Computed values

According to optB88-vdW//rev-vdW-DF2, the reaction Rh(EtCp)(cod)* → Rh(cod)* + (EtCp)* on Rh(100) (cod: 1,5-cyclooctadiene) (remark: the same calculation in rev-vdW-DF2 missed its lab check; only an estimate, as no saddle converged) has an Ea,app (from the gas-phase reactant) of -1.63 eV.